First-principles data

Li8SnWO8 (space group P-1) by PBEsol0 (remark: doubtful: it includes the strain energy of another functional's geometry) → excess enthalpy over a mechanical mixture of I4/m Li4WO4 and I4/m Li4SnO4 -71.50 meV per atom